Calculated properties

hydroxyl-covered wurtzite-type ZnO(0001) with 5.6 bridged OH groups per nm², band of the antisymmetric Si-C stretch of CH3 bonded to Si (mixed with the rock of CH3 bonded to Si; 2 modes per cell) at the reacting site after the step O-H* + SiMe3(NMe2) → O-SiMe3* + HNMe2, supercell cross-section 1.1 nm² by r²SCAN+rVV10 (remark: not checked against measurements; the slab has an unscreened polarization field; the product may have lower forms) → absolute IR intensity A per cell (E-field perpendicular to the surface) 0.5 km/mol
SiC (space group P63mc), interstitial B at the C core of the basal 30° Shockley partial, 4H polytype, Burgers vector 1/3⟨1-100⟩, line along ⟨11-20⟩, glide plane (0001), core structure: glide set, with its core atoms paired along the line, one defect per 12.3 Å of line by HSE06 on r²SCAN geometries (remark: the same calculation in r2SCAN missed its lab check in Si) → Eb to the dislocation (q = +1, Eb > 0 attractive) 5.13 eV, Eb to the dislocation (q = -1, Eb > 0 attractive) 6.16 eV
tetragonal W₂N (space group I4₁/amd), free-standing (001) nanofilm (thickness 1.18 nm), 18 atomic layers, W planes terminating both faces, slab boundary 0.14 Å above the next N layer, 300 K, current along the in-plane ⟨100⟩ axis of lower conductance by RPBE on rescaled r²SCAN geometries (remark: not checked against measurements) → conductance per unit width in the ballistic limit (Fermi energy shifted by -0.2 eV) 9.20 G₀/nm, conductance per unit width in the ballistic limit (Fermi energy shifted by -0.1 eV) 9.16 G₀/nm, conductance per unit width in the ballistic limit (Fermi energy shifted by +0.1 eV) 8.09 G₀/nm, conductance per unit width in the ballistic limit (Fermi energy shifted by +0.2 eV) 7.85 G₀/nm
F-decorated O vacancy near the interface of amorphous HfO₂ on amorphous InGa₃Zn₂O₈, at a depth of 6.3 Å in amorphous InGa₃Zn₂O₈ from interface 1 by HSE06 (remark: one site in one model; a nearby site is lower; a lower state of another sort isn't counted; a lower structure may be missing; includes a wider rearrangement of the stack; not checked against measurements) → energy to release F to an interstitial site 5.4 Å into amorphous InGa₃Zn₂O₈, Fermi level at the VBM of amorphous InGa₃Zn₂O₈ 3.29 eV, Eb (positive if bound) vs. interstitial F 5.4 Å into amorphous InGa₃Zn₂O₈, EF at mid-gap of amorphous InGa₃Zn₂O₈ 3.29 eV
wurtzite AlN (space group P63mc), Ti on Al's site next to Zn on Al's site, charge -1, spin 1/2, about Cs symmetry, nucleus: N with 3 Al at 1.87 Å and 1 Ti at 2.10 Å, 2.1 Å from the atom with the most spin by HSE06 → isotropic ¹⁴N hfcc -3.06 MHz, axial part b of the ¹⁴N hyperfine interaction (A∥ = a_iso + 2b) 1.16 MHz, ¹⁴N nuclear quadrupole coupling constant 0.27 MHz, asymmetry parameter η 0.31, N↑ − N↓ in the atom's Voronoi cell 0.027 electrons, PAW-sphere s spin population of the atom -0.001 electrons
underdense amorphous InGaZnO₄ of density 5.53 g/cm³, In atom (with a share of the trapped electrons; neighbours O at 2.14, 2.21, 2.22 and 2.36 Å; H at 1.96 Å; nearest metal Zn at 2.80 Å; 1.93 Å from the defect) at an O vacancy with one H 2.2 Å away (charge -1; as H on metal; the missing O was bonded to 2 In and 1 Ga; the metals nearest to the vacant site are In at 1.4 Å, In at 1.9 Å, Ga at 2.9 Å, Zn at 3.0 Å and Ga at 3.1 Å) by r2SCAN (remark: not checked against measurements; a learned potential made the glass; it may ionize in a larger cell; metals trap two of the electrons, and in HSE06 such forms are almost never as stable as charge +1; without the cell's charged background, about 0.2 eV higher per unit of positive charge; with the core hole its sign may differ) → initial-state In 1s binding energy relative to the average for indium in the defect-free film 0.09 eV, initial-state indium 1s core-electron binding energy minus that of the same atom without the defect -0.18 eV
NdAlO₃ crystallized in a perovskite lattice, fully relaxed, space group R3̄c by r²SCAN+rVV10 (remark: not checked against measurements) → shortest pseudocubic lattice constant 3.746 Å, middle pseudocubic lattice constant 3.747 Å, longest pseudocubic lattice constant 3.747 Å, cell volume divided by the number of formula units 52.60 Å^3, maximum deviation of the atoms from their ideal crystallographic positions 0.25 Å
bixbyite In2O3 (space group Ia-3), Ge on In's site next to Zn on In's site, charge +1, spin 1/2, on the In site with 6 O at a mean 2.18 Å and the In site with 6 O at a mean 2.19 Å, about C1 symmetry, nucleus: In with 6 O at 2.16 to 2.26 Å, 2.26 Å from the atom with the most spin by HSE06 (remark: a lower, rearranged state exists; the isotropic part lacks core polarization) → principal ¹¹⁵In hyperfine coupling constant of smallest magnitude -78.2 MHz, intermediate-magnitude principal value of the ¹¹⁵In hyperfine tensor -79.8 MHz, ¹¹⁵In HFC tensor principal value of greatest magnitude -82.9 MHz
tetragonal (P42/nmc) Hf0.5Zr0.5O2 with Sc on 12.5% of the cation sites and Mo on 6.25% of the cation sites, stress-free, one quasi-random Hf13Zr13Sc4Mo2O64 cell by r2SCAN (remark: the same calculation in r2SCAN+rVV10 missed its lab check) → energy relative to the polar orthorhombic Pca2_1 phase 14.2 meV per formula unit
antipolar Pbca HfO₂ (201) slab in vacuum (8 cation layers), indexing cell 10.0 Å × 5.2 Å × 5.0 Å, H₂O uptake of 3 per 74 Å² per side by PBEsol on r²SCAN+rVV10 geometries (remark: the same calculation in r2SCAN+rVV10 missed its lab check) → surface formation energy (mean of both faces, relative to the crystal and free H2O at 0 K) 0.5 J/m2, mean H₂O uptake energy per molecule, relative to the adsorbate-free film (negative if downhill) -1.730 eV
pristine (110) surface of rutile SnO₂, ordered monolayer of the thiol C6H6S (R-SH → RS* + H*, R = phenyl, H* on a surface anion), 1-molecule cell, 2.33 molecules/nm² by rev-vdW-DF2 (remark: this kind of calculation missed its lab check; sensitive to the slab's thickness; such tilts were far too large) → tail-group tilt (from surface normal) 59 deg
beta-Ga₂O₃ (space group C2/m), Na substitutional on Ga (Na_Ga), on Ga bonded to 6 O at 2.00 Å on average, magnetization 1 μB per cell at charge +1 and 0 μB per cell at charge 0 by DD-r²SCAN (remark: the host also self-traps holes; such barriers missed their lab check, and real ones can be far lower) → nonradiative hole capture barrier in the Marcus approximation, charge state 0 before capture 0.02 eV
layered hexagonal (held flat) AlN with Mg on 8.33% of the cation sites and Si on 8.33% of the cation sites, clamped to the wurtzite phase's (0001) plane at 0% biaxial strain, one quasi-random Al40Mg4Si4N48 cell by r²SCAN+rVV10 → average effective coordination number of N 3.5, d_mean(N), bond length 1.821 Å
cleavage of TiCl₄* into TiCl₃* + Cl* on an Al₃Ti(110) slab terminated by Al and pre-covered by 3.6 CH₃CH(CH₂)CH₃ per nm², cell cross-section 1.4 nm^2 by harmonic transition-state theory on optB88-vdW//rev-vdW-DF2 (remark: the same calculation in rev-vdW-DF2 missed its lab check on clean surfaces' barriers; the layer rearranges into a higher form than its reference, and a lower one may exist; getting through the layer probably has a higher barrier; may be too fast, as any rise to the separated fragments isn't counted) → log10 of the forward rate constant in s⁻¹ at 200 °C -1.3, log10 of the forward rate constant in s⁻¹ at 300 °C 0.7, log10 of the forward rate constant in s⁻¹ at 400 °C 2.1, log10(sr) at 300 °C, with sr the reactive sticking coefficient without blocking by the layer -8.1
diamond cubic Si (space group Fd3̄m), pair made of Zn on a lattice site and a Cu interstitial defect (Zn_Si–Cuᵢ), spin magnetic moments of 2 and 1 μB in charge states +1 and 0, respectively by HSE06 (remark: the spin is unsure) → (+1/0) level relative to the valence band maximum 0.06 eV, (+1/0) level's depth below the conduction band minimum 1.09 eV
gas-phase conversion of WF₅I to WF₄I₂ via protonolysis by HI with release of HF by PW6B95-D3(BJ)//ωB97X-D3(BJ) (remark: the same calculation in ωB97M-V missed its lab check on activation energies; part of the path wasn't followed, so the barrier may be higher) → ΔH‡(298 K) relative to separated reactants on the singlet surface 98.9 kJ/mol